Computed values

crystal & symmetry & case & method & remark & result \\
\hline
wurtzite GaN & P63mc & Al on Ga's site next to a vacancy of Ga, charge -1, C1 symmetry, local vibrational mode: the 3rd highest of 5, in a phonon gap & r2SCAN & its lab check passed, but had no case like this & isotope shift of the harmonic wavenumber (¹⁵N in place of ¹⁴N at a nearby N) -2.7 cm-1 \\
4H-SiC & P6$_3$mc, No. 186 & complex formed by a S-for-C substitution and N in an interstitial position, 4H polytype, charge +1, C1 symmetry, local vibrational mode: the 2nd highest of 2 found about its light atoms & r2SCAN & may lie within the host's longitudinal optical band & isotope shift of the harmonic wavenumber (¹⁵N in place of ¹⁴N at the defect's N) -7.5 cm-1; isotope shift of the harmonic wavenumber (¹³C in place of ¹²C at a C 1.43 Å from the defect's N) -8.1 cm-1 \\